{"formula": "low-density a-InGaZnO4 (ρ = 5.24 g/cm³)", "case": "In atom (bonded to 5 O and 1 H; to 5 O without the defect; 2.26 Å from the defect) at an O vacancy holding two H (charge 0; as two H on metals; the missing O was bonded to 1 In, 1 Ga and 1 Zn; nearest metals Ga at 1.7 Å, Zn at 1.8 Å, In at 2.7 Å, Zn at 2.8 Å and In at 3.5 Å)", "xc": "HSE06 on r²SCAN geometries", "remark": "such values missed their lab check, which had only other elements; a learned potential made the glass", "quadrupole coupling C_Q of ¹¹⁵In [MHz]": 234}